First-principles data

Crystal, Symmetry, Theory, Calculated electronic band gap [eV]
BaIrSi, P4/nmm, PBE, 0.00
Be2(BO3)F, R32, PBE, 6.41
AlVNbTi, "F-43m, #216", r2SCAN, 0.00
AlGeSe, "P63mc, #186", HSE06, 1.35